the reaction SiH2I2* → SiHI2* + H* on Si-terminated NbSi2(10-12); harmonic transition-state theory on rev-vdW-DF2 (remark: this method missed its lab check on barriers; an adsorbate has partly split; it probably has a faster way to split; no saddle, as the path falls straight to the products; further bonds break past the saddle); log10 of the forward rate constant in s⁻¹ (200 °C): 11.6; log10 of the forward rate constant in s⁻¹ (300 °C): 11.9; log10 of the forward rate constant in s⁻¹ (400 °C): 12.1
free-standing Hf₀.₅Zr₀.₅O₂ slab (parent phase: monoclinic P21/c, orientation: (010), cation layers: 3), alternating Hf/Zr atomic layers, clean surfaces; r2SCAN+rVV10 (remark: not checked against measurements; it may have no barrier to the lower form; only metastable); surface energy (mean of both faces): 2.38 J/m²; energy relative to the bulk monoclinic (P21/c) phase: 1317.1 meV per cation; energy above the lowest structure found for this film: 242 meV per cation; magnitude of the difference between its faces' vacuum levels: 0.37 eV
BCl(a) + H(a) → HCl(a) + B(a) on W(110); RPBE//rev-vdW-DF2 (remark: not checked against measurements); reaction energy (each species adsorbed separately): 1.89 eV
second transition state in the aqueous oxidation of the Si-Si bond of Si(OSiH3)3-SiH3 (a cluster model of silicon under its native oxide) by HO2⁻, 3 further explicit waters, etchant at 1 mol/L, multistep oxidation; at this point: Si-O forms, Si-Si breaks, O-O breaks and H transfer; B3LYP-D4/C-PCM; Si-Si distance (bond to the leaving group): 2.461 Å; magnitude of the imaginary frequency: 464 cm-1
gaseous GaH3(OH2)⁺, doublet, cation of: aquatrihydridogallium; ωB97X-D3(BJ); shortest Ga-H distance (center to ligand): 1.523 Å; longest Ga-H distance (center to ligand): 1.652 Å; Ga-O distance: 2.004 Å; smallest H-Ga-H angle: 64 degrees; largest H-Ga-H angle: 139 degrees; smallest H-Ga-O angle: 101 degrees
gas-phase abstraction from MoO₂F₂ by CH₃ to form MoO₂F and CH₃F; r2SCAN-D4//ωB97X-D3(BJ) (remark: the same calculation in ωB97M-V missed its lab check on transition metals' reaction enthalpies); reaction enthalpy at 298 K: 120.9 kJ/mol
the reaction 2 MoO2Cl2(g) + 8 HCOOH(g) → Mo(s) + MoCl4(g) + 8 CO2(g) + 4 H2(g) + 4 H2O(g); optB88-vdW//rev-vdW-DF2 (remark: this method missed its lab check, putting depositions too far uphill); electronic reaction energy: 0.61 eV; reaction free energy with each gas at 1 bar (200 °C): -4.09 eV; reaction free energy with each gas at 1 bar (300 °C): -4.90 eV; reaction free energy with each gas at 1 bar (400 °C): -5.72 eV
4H-SiC (P63mc), Ti on Si's site next to interstitial N, 4H polytype, charge -1, Cs symmetry, local vibrational mode: the 2nd highest of 4, an asymmetric Si-N-Ti stretch; r²SCAN; share of the mode's kinetic energy (on the defect's N): 0.44; share of the mode's kinetic energy (on a C 1.38 Å from the defect's N): 0.32; share of the mode's kinetic energy (on a Si 1.62 Å from the defect's N): 0.13; angle of the motion from the c axis (for the defect's N): 54 degrees
InGaZnO₄ quenched into the amorphous state at 3 K ps⁻¹, Zn atom (with a share of the trapped electrons; neighbours O at 1.98, 1.99 and 2.05 Å; nearest metal Ga at 2.51 Å; 1.45 Å from the defect) at an O vacancy (charge 0; the missing O was bonded to 2 Ga and 1 Zn; nearest metals Ga at 1.4 Å, Zn at 1.4 Å, Ga at 2.1 Å, Zn at 3.5 Å and Zn at 3.6 Å); HSE06 ΔSCF on r2SCAN geometries (remark: not checked against measurements; a learned potential made the glass); core-level Zn 2p binding-energy shift (relative to its element's mean in the defect-free film): -0.51 eV
diamond cubic silicon (No. 227), v_Si, most stable configuration of each charge state; r²SCAN; relaxation volume (charge +1, Fermi level at the valence band top): -8.0 Å³; relaxation volume (charge +1, Fermi level at the conduction band bottom): -10.8 Å³; slope of the formation energy with tensile biaxial strain in the (001) plane (charge +1, Fermi level at the valence band top, minimum over orientations): 61 meV/%; slope of the formation energy with tensile biaxial strain in the (001) plane (charge +1, Fermi level at the valence band top, maximum over orientations): 61 meV/%; slope of the formation energy with tensile strain under uniaxial stress along [110] (charge +1, Fermi level at the valence band top, minimum over orientations): -5 meV/%; slope of the formation energy with tensile strain under uniaxial stress along [110] (charge +1, Fermi level at the valence band top, maximum over orientations): 62 meV/%
one iodine atom incorporated on the silicon sublattice of CoSi at 3.0 Å below the Co/Si-terminated (100) face; rev-vdW-DF2 (remark: this method missed its lab check on pure metals; the clean slab may be magnetic); substitution energy (I taken from gaseous HI minus ½ H2, Si returned to solid Si): 4.79 eV
methylated amorphous SiO₂ as a model for SiOCH, with 2.8 Si–CH₃ nm⁻² and 1.4 OH nm⁻², butyltrihydroxysilane adsorbed, A = 1.45 nm² per cell; rev-vdW-DF2//r2SCAN+rVV10 (remark: not checked against measurements; one patch of a glass that a learned potential made; the slab may have a lower form); molecular adsorption energy (negative if bound): -1.06 eV